Relaxed structures from a DFT study of P substituting for Si at the (111) twin boundary in MnP-type NiSi

They can include metastable forms and reference structures, such as a clean host or a free molecule. Learned potentials proposed many of the starting structures, and made any amorphous part.

A bicrystal and its third vector (Ni120PSi119), relaxed in r2SCAN:
240
Lattice="10.3848 6.2326 -0.0022 -7.9396 6.2326 0.0005 -0.0037 -0.0026 25.4042" pbc="T T T"
Ni 0.095 1.31 0
Ni -0.796 5.01 0
Ni 5.312 5.012 -0.001
Ni -1.734 7.544 -0.001
Ni 4.373 7.545 0
Ni 3.48 11.244 0
Si -4.029 7.243 1.132
Si 2.076 7.244 1.132
Si 8.186 7.245 1.134
Ni 2.178 2.551 1.295
Si -0.037 3.242 1.301
Si -2.483 4.263 1.336
Si 3.623 4.262 1.331
Ni 0.345 8.785 1.299
Ni 6.455 8.785 1.297
Si -1.87 9.477 1.298
Si 4.238 9.476 1.3
Si 1.792 10.496 1.333
Ni -4.705 5.04 1.541
Ni 1.402 5.04 1.539
Ni 7.51 5.042 1.539
Si -6.443 6.58 1.651
Si -0.336 6.58 1.652
Si 5.773 6.582 1.65
Ni -2.558 6.246 2.487
Ni 3.55 6.247 2.483
Ni 9.659 6.247 2.485
Ni -1.699 2.527 2.763
Ni -3.532 8.759 2.757
Ni 2.575 8.759 2.758
Si 2.132 2.174 3.497
Si 0.304 8.407 3.502
Si 6.412 8.408 3.5
Ni 0.422 3.695 3.671
Ni -1.406 9.927 3.665
Ni 4.698 9.926 3.667
Si -4.295 5.476 3.803
Si 1.814 5.48 3.8
Si 7.922 5.482 3.802
Si -1.828 4.498 3.892
Si 4.281 4.499 3.882
Si 2.448 10.731 3.887
Ni -6.524 6.241 4
Ni -0.416 6.241 4.002
Ni 5.692 6.243 3.999
Si -2.139 7.768 4.247
Si 3.968 7.766 4.245
Si -0.307 1.534 4.252
Ni -4.395 7.477 4.985
Ni 1.714 7.477 4.99
Ni 7.821 7.482 4.992
Ni -3.547 3.739 5.245
Ni 2.561 3.739 5.233
Ni 0.73 9.974 5.242
Si 0.304 3.439 5.959
Si -1.53 9.669 5.951
Si 4.575 9.668 5.953
Ni -1.403 4.966 6.177
Ni 4.703 4.968 6.164
Ni 2.87 11.199 6.172
Si -6.119 6.73 6.311
Si -0.01 6.73 6.312
Si 6.095 6.735 6.311
Si -3.66 5.73 6.394
Si 2.449 5.726 6.397
Si 8.558 5.736 6.393
Ni -0.434 1.27 6.545
Ni -2.267 7.496 6.537
Ni 3.839 7.496 6.533
Si 3.971 2.798 6.736
Si -2.142 2.799 6.76
Si 2.134 9.027 6.753
Ni 1.713 2.49 7.46
Ni -0.124 8.726 7.461
Ni 5.98 8.726 7.464
Ni -5.387 4.983 7.715
Ni 0.728 4.981 7.729
Ni 6.831 4.986 7.714
Si -1.523 4.696 8.47
Si 4.571 4.692 8.45
Si 2.744 10.927 8.457
Ni -3.249 6.219 8.707
Ni 2.846 6.217 8.719
Ni 8.969 6.23 8.707
Si -0.008 1.761 8.83
Si -1.831 7.955 8.824
Si 4.262 7.962 8.815
Si -5.48 6.984 8.893
Si 0.618 6.993 8.881
Si 6.739 6.988 8.892
Ni 3.862 2.522 9.016
Ni 2.01 8.768 9.046
Ni -2.256 2.541 9.051
Si 2.146 4.033 9.207
Si -3.971 4.061 9.205
Si 0.301 10.294 9.202
Ni 5.961 3.702 9.945
Ni 4.137 9.933 9.946
Ni -0.142 3.728 10.012
Ni -7.216 6.219 10.209
Ni -1.089 6.214 10.248
Ni 5.009 6.209 10.203
Si 2.8 5.882 11.047
Si 8.886 5.872 11.049
Si -3.345 5.883 11.051
Ni -5.084 7.43 11.16
Ni 1.034 7.39 11.174
Ni 7.137 7.406 11.156
Si 0.638 1.945 11.381
Si -1.827 2.952 11.421
Si 4.273 2.995 11.396
Ni -4.027 3.677 11.409
Ni 2.038 3.71 11.436
Si -1.205 8.216 11.369
Si 4.92 8.19 11.367
Si 2.474 9.208 11.406
Ni 0.264 9.9 11.403
Si -5.761 5.217 11.574
Si 6.469 5.21 11.57
P 0.359 5.261 11.597
Ni -1.048 1.198 12.712
Ni -1.958 4.903 12.705
Ni 4.165 4.913 12.704
Ni 3.234 7.444 12.703
Ni -2.885 7.451 12.696
Ni 2.339 11.14 12.707
Si -5.75 5.211 13.839
Si 0.387 5.229 13.8
Si 6.466 5.208 13.835
Si 0.647 1.957 14.032
Si -1.81 2.97 14.001
Si 4.308 2.979 14.004
Ni -4.021 3.669 14.004
Ni 2.095 3.668 14.012
Si -1.188 8.192 14.026
Si 4.92 8.192 14.036
Si 2.477 9.213 14.005
Ni 0.259 9.9 14
Ni -5.075 7.414 14.244
Ni 1.041 7.415 14.248
Ni 7.139 7.409 14.244
Si -3.337 5.877 14.352
Si 2.778 5.873 14.354
Si 8.879 5.869 14.359
Ni -7.222 6.209 15.192
Ni -1.107 6.204 15.161
Ni 4.995 6.208 15.187
Ni -0.141 3.703 15.427
Ni 5.97 3.694 15.461
Ni 4.137 9.929 15.463
Si 2.136 4.044 16.21
Si -3.974 4.051 16.205
Si 0.303 10.283 16.203
Ni -2.261 2.531 16.364
Ni 3.847 2.527 16.371
Ni 2.012 8.761 16.37
Si -5.485 6.976 16.506
Si 0.618 6.977 16.503
Si 6.732 6.977 16.505
Si -0.011 1.736 16.581
Si -1.841 7.949 16.579
Si 4.263 7.956 16.589
Ni -3.255 6.214 16.701
Ni 2.848 6.215 16.697
Ni 8.962 6.218 16.701
Si -1.529 4.691 16.937
Si 4.575 4.689 16.949
Si 2.743 10.921 16.949
Ni -5.387 4.977 17.694
Ni 0.72 4.978 17.683
Ni 6.832 4.978 17.691
Ni 1.706 2.483 17.945
Ni -0.129 8.717 17.937
Ni 5.98 8.717 17.941
Si -2.144 2.793 18.651
Si 3.965 2.791 18.656
Si 2.131 9.022 18.655
Ni -0.439 1.261 18.869
Ni -2.27 7.491 18.868
Ni 3.837 7.49 18.871
Si -3.663 5.726 19.014
Si 2.445 5.723 19.01
Si 8.554 5.728 19.013
Si -6.124 6.724 19.094
Si -0.015 6.726 19.089
Si 6.092 6.725 19.091
Ni -1.407 4.961 19.228
Ni 4.7 4.96 19.236
Ni 2.868 11.193 19.235
Si 0.298 3.43 19.45
Si -1.534 9.66 19.451
Si 4.573 9.661 19.452
Ni -3.551 3.735 20.164
Ni 2.557 3.734 20.166
Ni 0.725 9.968 20.163
Ni -4.4 7.473 20.416
Ni 1.708 7.472 20.414
Ni 7.816 7.476 20.413
Si -0.313 1.528 21.156
Si -2.145 7.761 21.156
Si 3.963 7.762 21.159
Ni -6.529 6.236 21.405
Ni -0.421 6.236 21.402
Ni 5.686 6.237 21.404
Si -1.833 4.494 21.517
Si 4.276 4.494 21.519
Si 2.443 10.727 21.519
Si -4.3 5.473 21.604
Si 1.808 5.474 21.603
Si 7.916 5.476 21.602
Ni 0.418 3.689 21.737
Ni -1.413 9.922 21.737
Ni 4.694 9.922 21.737
Si 2.128 2.168 21.904
Si 0.298 8.402 21.903
Si 6.406 8.403 21.903
Ni -1.706 2.522 22.646
Ni -3.537 8.754 22.646
Ni 2.57 8.754 22.646
Ni -2.563 6.241 22.919
Ni 3.545 6.241 22.92
Ni 9.653 6.242 22.921
Si -6.45 6.576 23.754
Si -0.342 6.575 23.752
Si 5.766 6.577 23.753
Ni -4.712 5.036 23.866
Ni 1.396 5.035 23.866
Ni 7.504 5.037 23.865
Ni 2.171 2.547 24.106
Si -0.045 3.237 24.105
Si -2.49 4.258 24.073
Si 3.618 4.257 24.07
Ni 0.339 8.78 24.106
Ni 6.448 8.781 24.105
Si -1.876 9.472 24.104
Si 4.232 9.472 24.104
Si 1.786 10.49 24.071
Si -4.037 7.238 24.272
Si 2.07 7.238 24.271
Si 8.179 7.24 24.271

A bicrystal and its third vector (Ni40PSi39), relaxed in r2SCAN:
80
Lattice="6.1081 0 -0.0026 -1.8314 6.2326 -0.0004 -0.0109 -0.0048 25.3972" pbc="T T T"
Ni 0.108 1.309 -0.001
Ni -0.786 5.01 0.001
Si 3.918 1.009 1.133
Ni 2.187 2.55 1.295
Si -0.029 3.24 1.302
Si 3.632 4.263 1.334
Ni 1.41 5.039 1.539
Si 1.503 0.348 1.654
Ni 5.388 0.014 2.489
Ni 4.414 2.526 2.758
Si 2.138 2.178 3.498
Ni 0.424 3.698 3.671
Si 1.817 5.481 3.802
Si 4.282 4.499 3.889
Ni 1.417 0.012 4.004
Si -0.304 1.538 4.252
Ni 3.548 1.248 4.988
Ni 2.56 3.743 5.24
Si 0.298 3.448 5.957
Ni -1.41 4.974 6.177
Si 1.817 0.507 6.31
Si 2.443 5.733 6.403
Ni 5.668 1.273 6.544
Si 3.965 2.804 6.746
Ni 1.703 2.504 7.46
Ni 0.713 4.99 7.731
Si 4.567 4.698 8.463
Ni 2.848 6.23 8.722
Si -0.008 1.76 8.834
Si 2.448 0.773 8.866
Ni 3.856 2.533 9.037
Si 2.137 4.051 9.209
Ni -0.165 3.731 10.016
Ni -1.087 6.219 10.221
Si 2.78 5.884 11.041
Ni 2.838 1.16 11.165
Si 0.607 1.962 11.375
Si 4.228 2.961 11.413
Ni 2.016 3.712 11.439
P 0.325 5.26 11.602
Ni 5.039 1.203 12.7
Ni 4.131 4.899 12.703
Si 0.376 5.224 13.802
Si 0.636 1.952 14.021
Si 4.293 2.97 14.002
Ni 2.082 3.663 14.011
Ni 2.861 1.176 14.25
Si 2.767 5.868 14.355
Ni -1.113 6.201 15.164
Ni -0.146 3.699 15.427
Si 2.131 4.045 16.207
Ni 3.843 2.525 16.362
Si 2.444 0.743 16.504
Si -0.014 1.726 16.571
Ni 2.846 6.216 16.692
Si 4.572 4.687 16.933
Ni 0.714 4.974 17.681
Ni 1.698 2.481 17.938
Si 3.96 2.789 18.647
Ni 5.664 1.256 18.863
Si 2.441 5.722 19.004
Si 1.811 0.49 19.086
Ni -1.413 4.958 19.224
Si 0.292 3.426 19.446
Ni 2.553 3.73 20.157
Ni 3.536 1.237 20.408
Si -0.316 1.524 21.152
Ni 1.407 -0.001 21.396
Si 4.272 4.487 21.511
Si 1.805 5.47 21.598
Ni 0.415 3.685 21.733
Si 2.126 2.165 21.897
Ni 4.4 2.515 22.641
Ni 5.374 0.003 22.914
Si 1.487 0.337 23.747
Ni 1.394 5.029 23.861
Ni 2.169 2.541 24.099
Si -0.047 3.232 24.101
Si 3.615 4.251 24.064
Si 3.901 0.999 24.266
